DFT results

Formula & Symmetry & System & experiment & Theory & Remark & Electron effective mass [m_e] \\
\hline
15R-SiC & R3m & - & electron mass = 1 m_e (15R) & PBE+D3 & - & 0.36 \\
α-HGaO2 & - & - & - & rSCAN & - & 0.31 \\
monoclinic GeSi3 & Cm & - & - & PBEsol & doubtful & 0.29 \\
cubic CsRbPtCl6 & F-43m & P = 8 GPa & - & PBEsol & - & 0.46 \\